Mn2O(BO3) (P21/c) (element: O, face: (0 1 0)) was studied in r2SCAN+U, where its energy of a vacancy of O in a face equals 1.98 eV. Cr1 Gd1 O3 (Pnma) was studied in DFT (r2SCAN), where its energy of a vacancy of O in a face equals 4.58 eV. clinopyroxene MnGeO3 was studied in r2SCAN+U, where its energy of a vacancy of O in a face equals 3.23 eV. Within r2SCAN+U, Mg1 Ni3 O4 (Pm-3m) (element: O) is found to have an energy of a vacancy of O in a face of 4.78 eV. Within r2SCAN+U, Cr1 Na4 O5 (I4) is found to have an energy of a vacancy of O in a face of 3.42 eV. O5 Sc1 Ti2 (Cc) was studied in r2SCAN+U, where its energy of a vacancy of O in a face equals 4.67 eV. Hf1 O9 V3 (P21/c) (element: O) was studied in r2SCAN+U, where its energy of a vacancy of O in a face equals 2.57 eV. Mg1 Mn1 O6 Si2 (C2/c) was studied in r2SCAN+U, where its energy of a vacancy of O in a face equals 5.46 eV. Al4 Bi2 Ge2 Mn13 O28 (C2/m) was studied in r2SCAN+U, where its energy of a vacancy of O in a face equals 4.30 eV. Cr1 Fe1 O3 (R-3) was studied in r2SCAN+U, where its energy of a vacancy of O in a face equals 4.38 eV. Ni1 O4 Te1 (P21/c) was studied in r2SCAN+U, where its energy of a vacancy of O in a face equals 1.04 eV. Within r2SCAN+U with 1 eV on Fe, gamma-Fe2WO6 (element: O, face: (0 1 0), u: Fe 1) is found to have an energy of a vacancy of O in a face of 3.02 eV. Within DFT (r2SCAN), HfGeO4 (I41/a) is found to have an energy of a vacancy of O in a face of 3.85 eV. Dy1 O6 Sb1 Sn1 (P312) was studied in DFT (r2SCAN), where its energy of a vacancy of O in a face equals 1.53 eV. Within r2SCAN+U, Ba4 Ca1 O15 Ti5 (P4/mmm) (element: O) is found to have an energy of a vacancy of O in a face of 4.75 eV. Ba3In2O6 (I4/mmm) (element: O, face: (1 0 1)) was studied in DFT (r2SCAN), where its energy of a vacancy of O in a face equals 2.63 eV. O9 Sc4 V2 (P-3c1) was studied in r2SCAN+U, where its energy of a vacancy of O in a face equals 5.62 eV. K3MnV2O8 (C2/m) (element: O) was studied in r2SCAN+U, where its energy of a vacancy of O in a face equals 3.93 eV. Within r2SCAN+U, ZnMoO4 (P-1) is found to have an energy of a vacancy of O in a face of 4.48 eV. Within DFT (r2SCAN), PbTi2O6 (C2/m) is found to have an energy of a vacancy of O in a face of 0.18 eV. Within DFT (r2SCAN), pyrochlore Nd2Zr2O7 (element: O, face: (1 1 0)) is found to have an energy of a vacancy of O in a face of 3.83 eV. Lu6 O12 W1 (R-3) was studied in DFT (r2SCAN), where its energy of a vacancy of O in a face equals 5.93 eV. Within DFT (r2SCAN), orthorhombic Sc2Mo3O12 is found to have an energy of a vacancy of O in a face of 4.51 eV. Cu2 O7 Sr4 (P21/c) (element: O) was studied in r2SCAN+U, where its energy of a vacancy of O in a face equals 1.16 eV.